formula  space group  theory  band center of the strongest IR absorption [1/cm]  integrated molar absorption coefficient of the strongest IR band [km/mol]  total IR intensity [km/mol]  maximum polar-mode LO frequency ωLO [1/cm]  experiment
huangite CaAl6(SO4)4(OH)12  -  r²SCAN+rVV10 and r²SCAN  1089  8258  38497  3668  -
type-I clathrate elemental silicon  No. 223  r²SCAN  381  0.67  2.13  469  Si (diamond, Fd-3m): zone-centre LO phonon = 15.53 THz, or 518 cm⁻¹
monoclinic Sr2Cu2US5  No. 12  r²SCAN and HSE06  197  919  2998  346  -
alpha-tin difluoride  -  r²SCAN  407  191  1296  509  -
Ba2Co(PO4)2  P21/c  r²SCAN+U and HSE06  989  1358  8097  1167  -
monoclinic K3FeO3  No. 12  r²SCAN+U and HSE06  595  627  2636  672  -
trigonal SrGe4O9  No. 150  r²SCAN  573  1350  8641  920  -
cubic SrMgNiH4  No. 198  r²SCAN  1503  1604  5389  1603  -
rhombohedral CaMgS2  No. 166  r²SCAN  233  1333  2042  379  -
tetragonal CaCu2F8  No. 97  r²SCAN  660  552  2060  709  -
LaAgGeTe3  P21/m  r²SCAN+rVV10 and r²SCAN  109  427  1963  167  -
ZnFeF5·2H2O  Imma  r²SCAN+U and HSE06  3629  1912  6870  3673  -
WTeSe  P-6m2  r²SCAN+rVV10 and r²SCAN  202  63.4  82.3  297  -
MgS  F-43m  r²SCAN  336  757  757  433  MgS (NaCl type, Fm-3m): zone-centre LO phonon = 430 cm⁻¹
hematite (diiron trioxide)  -  PBEsol+U  276  2146  5676  619  -
Cs3MnF7  P4/mbm  r²SCAN+U and HSE06  604  1083  2339  659  -
Li2PtF6  P42/mnm  r²SCAN  547  561  2455  641  -
monoclinic beryllium diphosphide (BeP2)  No. 15  r²SCAN  618  69.7  267  663  -
orthorhombic BaB5O7F3  No. 36  r²SCAN  1378  1714  12892  1477  -
tetragonal SrAl2Te4  No. 97  r²SCAN+rVV10 and r²SCAN  289  929  1962  333  -
CaZn2(OH)6·2H2O  P21/c  r²SCAN  3160  4203  18521  3787  -
triclinic TiSn4O10  No. 2  r²SCAN  406  4694  15484  770  -
triclinic AgCu3In4Te8  No. 1  r²SCAN+rVV10 and r²SCAN  165  234  1609  181  -
orthorhombic La5Y3O12  No. 24  r²SCAN  302  2444  17917  568  -